Ga3AlN4 in P-43m (+0.8% biaxial strain in the (001) plane) was studied in GGA-PBEsol, where its energy relative to the unstrained cell equals 1.090 meV/atom and its mean in-plane stress, positive in tension equals 2.028 GPa. NaLiS2 in P3m1 (+1.5% biaxial strain in the (0001) plane, other dimensions held) was studied in PET-OMat-S (machine-learned potential), where its energy relative to the unstrained cell equals 2.061 meV/atom and its mean in-plane stress, positive in tension equals 1.060 GPa.